DFT results

Crystal & System & Theory & Remark & Length of the new Ge-F bond in the product [Å] & Length of the new Si-H bond in the product [Å] \\
\hline
Si0.5Ge0.5(100)-(2×1), with one H on each dimer atom & etch step (*Ge)(*Si)GeF2 + HF(g) + H2O(g) → (*Ge)GeF3 + *SiH + H2O(g) (HF breaking the Ge-Si back bond, with H2O as the proton's relay; once the site has reacted with 1 HF), at the Ge that starts bonded to F at 1.75, F at 1.77, Si at 2.39 and Ge at 2.43 Å, whose 2.39 Å bond breaks, 1.22 nm² cell & r2SCAN+rVV10 & one random arrangement of the alloy & 1.75 & 1.49 \\